First-principles data

hafnium(IV) sulfide, sheet | DFT-PBEsol | lowest q = 0 optical phonon frequency ν_opt (minus sign if imaginary): 152.9 cm-1